When monoclinic ordered NiGe$_{0.5}$Si$_{0.5}$ in P2$_{1}$ is calculated with PET-OMat-S (machine-learned potential), the cell volume per atom is 12.3 Å³/atom.

When orthorhombic NiPdGeSi in Pmn2$_{1}$ is calculated with r²SCAN, the cell volume per atom is 14.1 Å³/atom.